Computed values

crystal & case & functional & remark & result \\
\hline
indium gallium oxide (amorphous, 3 In per 1 Ga) & O atom (bonded to 4 In; 3.80 Å from the defect) at interstitial H (charge -1; as H on metal; nearest metals In at 1.8 Å, In at 2.2 Å, In at 2.5 Å, In at 3.0 Å and In at 3.1 Å) & DFT (r2SCAN) & such values missed their lab check; a learned potential made the glass; usually not the lowest form at this charge & quadrupole coupling C_Q of ¹⁷O -1.91 MHz; field-gradient asymmetry η 0.19 \\
La/Na-substituted SrTiO$_3$ in the perovskite structure (1 Sr-site La and 1 Sr-site Na per 8 f.u.) & lowest arrangement found, stress-free, space group C2, pseudocubic axes a ≤ b ≤ c & r²SCAN+rVV10 & not checked against measurements; functionals disagree on whether it's polar; the cell is polar, so this may be a frozen ferroelectric's response; omits the quantum motion that keeps real SrTiO3 non-polar; includes local shifts around the defects & ionic polarization from formal charges 6.1 μC/cm² \\